C36 Zn2Ta by r²SCAN => volume-normalized absorption cross section of a small nanosphere in water (400–700 nm) 16 μm²/μm³, volume-normalized absorption cross section of a small nanosphere in water (700–1350 nm) 4.3 μm²/μm³
trigonal IrLaF6 in P-31c by HSE06 => calculated lowest direct bandgap 4.63 eV, calculated band gap with SOC 4.30 eV, calculated Eg^dir (with SOC) 4.32 eV
hexagonal Be3Ni2Lu in P6/mmm by r²SCAN => electron occupation of the 5d subshell per lutetium atom 2.2, occupied Lu 5d band center relative to the Fermi level -2.70 eV, electron occupation of the 4f subshell per lutetium atom 14, occupied Lu 4f band center relative to the Fermi level -4.26 eV, electron occupation of the 3d subshell per nickel atom 8.8, occupied Ni 3d band center relative to the Fermi level -2.28 eV
monoclinic Pt4Ni3Ti2 in C2/m by r²SCAN => total DOS at the Fermi energy calculated with SOC 0.79 per eV per atom, atomisation energy per atom including spin-orbit effects 5.49 eV atom⁻¹
monoclinic WYO4Br in C2/m by r²SCAN => average Bader charge of Y 2.30 e, average Bader charge of W 3.00 e, average Bader charge of O -1.15 e, average Bader charge of Br -0.72 e
triclinic Fe3VSb2P6O24 in P1 by r²SCAN+U => E_hull 41 meV per atom, volumetric mass density 3.62 g/cm^3, E_form (SOC) -2.192 eV atom⁻¹
tetragonal AuCo2Hf5 in I4/mcm by r²SCAN => bare plasma frequency ωpl 2.60 eV, rms electron group velocity at EF 2.39 ×10⁵ m/s, ρλ 18.9 ×10⁻¹⁶ Ω m², lowest plasma frequency ωp 2.27 eV, ħω_p (max) 3.16 eV, product of bulk resistivity and mean free path (ρ0λ) along the optimal axis 12.7 ×10⁻¹⁶ Ω m²
tetragonal Zr4SiTe2 in I4/mcm by r²SCAN => bare plasma frequency ωpl 1.80 eV, rms electron group velocity at EF 2.13 ×10⁵ m/s, ρλ 36.3 ×10⁻¹⁶ Ω m², lowest plasma frequency ωp 1.41 eV, ħω_p (max) 2.41 eV, product of bulk resistivity and mean free path (ρ0λ) along the optimal axis 22.4 ×10⁻¹⁶ Ω m²